{"compound": "orthorhombic copper bismuth oxide CuBiO₂", "space_group": "Immm, orthorhombic", "method": "r²SCAN+rVV10", "energy per atom referenced to the Pma2 structure [meV atom⁻¹]": -180.9}